Calculated properties

According to SOGGA, rubidium-site strontium in RbNaMg2P2 (P4mm, No. 99) (1 in 8) (remark: doubtful) has a total spin moment m_s of the cell of 0.494 μ_B and a maximum atom-resolved spin moment of 0.015 μ_B.

At the PBEsol level, substitutional iridium in hexagonal close-packed Ni (1 in 36) (remark: doubtful) shows a total spin moment m_s of the cell of 23.54 μ_B.

At the r2SCAN+rVV10 level, N substituting for O (next to 2 Fe and 2 Ti) in FeTi2O5 (P-1) (1 in 20) (remark: doubtful) shows a total spin moment m_s of the cell of 0.037 μ_B and a maximum atom-resolved spin moment of 3.681 μ_B.

According to PBEsol, Se substituting for In in wolframite-type InVO4 (P2/c) (1 in 8) has a total spin moment m_s of the cell of 1 μ_B and a maximum atom-resolved spin moment of 0.314 μ_B.

According to PBEsol, cobalt-site nickel in a sheet of AuCoF6 (1 in 4) (remark: doubtful: two programs disagree under PBEsol) has a total spin moment m_s of the cell of 13 μ_B.

At the M08-HX level, selenium-site arsenic (site 1 of 4) in In3Se2S (P3m1, No. 156) (1 in 12) shows a total spin moment m_s of the cell of 1 μ_B and a maximum atom-resolved spin moment of 0.320 μ_B.

According to vdW-DF, Cd substituting for In (site 3 of 3) in InAlPSb (Pmm2) (1 in 6) (remark: doubtful) has a total spin moment m_s of the cell of 0.000 μ_B and a maximum atom-resolved spin moment of 0.000 μ_B.

According to r2SCAN, a neutral nickel vacancy defect in Ni4CuIn (F-43m, No. 216) (24-atom cell) (remark: doubtful) has a total spin moment m_s of the cell of 5.584 μ_B.